Calculated properties

Crystal; Symmetry; Case; Method; Unit-cell parameter a [Å]; Cell parameter along the c axis [Å]; Density [g/cc]; Mean nearest-neighbour distance [Å]; Shortest Zn nearest-neighbour distance [Å]; Longest Zn bond length in the first coordination shell [Å]
ZnWV; P3m1, #156; ε_biax = -1% in the (11-20) plane; r2SCAN; 4.380; 2.542; 11.70; 2.542; 2.542; 3.087